D019 WCo3 in P63/mmc by PBEsol+DMFT → largest lasting moment of a d shell in the paramagnet 0.207 μB, largest instantaneous moment of a d shell 1.453 μB
PtTiSe4 in #12, 2D sheet, 1-layer slab by HSE06+D3 → cleavage energy 0.30 J/m2
OsSr2H6 in #225, magnesium at the strontium position, site fraction 1/8 by r2SCAN+D3(BJ)-ATM → calculated widest gap near the Fermi level 2.861 eV, calculated gap between filled and empty levels 2.861 eV
Cs2GeF2Cl4 in #139, (100) slab, 14.0 Å slab by optPBE-vdW → electron affinity 3.75 eV